Simulation summary

| formula | system | method | proportion of O 2p character in the vertically ionised molecular orbital [%] | proportion of P 3p character in the vertically ionised molecular orbital [%] | proportion of P 3s character in the vertically ionised molecular orbital [%] | proportion of C 2p character in the vertically ionised molecular orbital [%] | root-mean-square (RMS) radius of the orbital from which the electron is removed in vertical ionization [Å] |
|---|---|---|---|---|---|---|---|
| gaseous P(NH2)(OtBu)2 | name: aminobis(tert-butoxy)phosphine | ωB97M-V//ωB97X-D3(BJ) | 34 | 31 | 16 | 7 | 1.8 |